Q: What does ωB97M(2)//PBE0-D3(BJ) give for the gas-phase reaction Co(dmap)3 → Co(dmap)2 + dmap (dmap: 1-dimethylamino-2-propoxo) (remark: not checked against measurements; a ground state's spin is unsure)?
A: The bond dissociation enthalpy at 298 K is 163.2 kJ/mol.

Q: What does r²SCAN+rVV10 give for the reaction [C4H12NSi]* + Mo(cht)(CO)3 → [C4H12NSi]Mo(cht)(CO)2* + CO (Mo(cht)(CO)3 = tricarbonyl(cycloheptatriene)molybdenum) at a full inhibitor layer of bis(dimethylamino)dimethylsilane (bound by SiMe2(NMe2)2 + H* → SiC4H12N* + C2H7N; 2.1 per nm²) on amorphous SiO2 with 4.1 OH per nm² (1.45 nm² cell) (remark: not checked against measurements; one patch of a glass that a learned potential made; the reference layer relaxed to a lower form; the slab has a lower form)?
A: The E(adsorbed products) − E(separated reactants) is 0.61 eV and the reaction energy between isolated reactants and isolated products is 0.72 eV.

Q: What does rev-vdW-DF2 give for In substituting for one Ru atom at a depth of 0.2 Å in Ru/Si-terminated RuSi(110) (CsCl structure) (In relaxes off the site)?
A: The perpendicular height of indium measured from the outermost atoms of the clean surface is 0.98 Å, the shift of In from its lattice site is 1.15 Å, the closest indium–silicon contact distance is 2.87 Å, the closest indium–ruthenium contact distance is 2.94 Å, the Bader effective charge of In is 0.47 e and the maximal displacement magnitude among host atoms is 0.22 Å.

Task: estimate the transition-state theory on HSE06-D3(BJ)//r²SCAN+rVV10 result for the reaction NH2* + CF3COOH → O2CCF3* + NH3 on amorphous Si3N4, surface groups: 4.3 NH2/nm² + 4.3 NH/nm² (1.16 nm² cell, gas at 10 Pa) (remark: not checked against measurements; its edge-sharing tetrahedra may be unusually reactive; one patch of a glass that a learned potential made; the slab has a lower form).
Answer: E_a for desorption of the gaseous product (Arrhenius, 250 °C) 0.40 eV and log10 k in s⁻¹ for the product desorption step at 250 °C 11.2